Computed values

When a zero-bias MIM junction of FE ZrO2(111) (Pca2_1) with Ru(0001) on both sides (6 cation planes thick, hcp Ru strained to fit the film, abrupt single-domain model, polarization counted from cubic fluorite, with 1/2 O added and 1/2 H added for each outermost cation at its top interface, polarized away from the top interface, at the interface that the polarization points away from) is calculated with r²SCAN+rVV10 (remark: not checked against measurements), the interface distance d from the film's terminal cations to the electrode's first atomic layer is 3.41 Å, the Δz_buckling (first electrode layer) is 0.25 Å, the net charge of the nearer electrode half by Bader partitioning, normalised to interface area is 4.77 e/nm², the Bader atomic charge averaged over the film's outermost H atoms is 0.16 e, the Bader atomic charge averaged over the film's outermost O atoms is -1.21 e and the maximum vertical offset Δz of the film's H from its outermost cations (positive toward the electrode) is 2.41 Å.
When Si-for-Se substitution in a freestanding 1T-phase SnSe2 monolayer is calculated with r²SCAN+rVV10 (remark: one charge is never the lowest in HSE06 (negative U); such values missed their lab check), the (−1/−2) thermodynamic transition level above the valence band edge is 1.80 eV, the (−1/−2) thermodynamic transition level below the conduction band edge is -0.70 eV and the position of the -1/-2 defect transition level relative to E_vac is -4.53 eV.